Calculated properties

amorphous In-Ga-Zn oxide (In:Ga:Zn = 2:1:1), Ga atom (bonded to 4 O; 2.90 Å from the defect) at interstitial H (charge -1; as a hydroxyl; nearest metals Zn at 2.4 Å, Ga at 2.9 Å, In at 2.9 Å, In at 2.9 Å and In at 3.0 Å)
functional: HSE06 on r²SCAN geometries
remark: such values missed their lab check; a learned potential made the glass; it may ionize in a larger cell; metals trap two of the electrons, and in HSE06 such forms are almost never as stable as charge +1
gallium-71 quadrupolar coupling C_Q: -17.4 MHz

orthorhombic antipolar HfO2 (space group No. 61, Pbca) containing tellurium on 6.25% of its cation sites, σ = 0, single SQS configuration, Hf30Te2O64
functional: r²SCAN+rVV10
crystal volume per cation-sublattice site: 33.25 Å3